Calculated properties

GaAuZr [F-43m, no. 216], +1.5% [001] uniaxial strain; DFT (PBEsol); volume per atom: 20.1 A^3/atom
Pd3Ni3Ti2 [C222, no. 21]; hybrid DFT (HSE06); volume per atom: 13.2 A^3/atom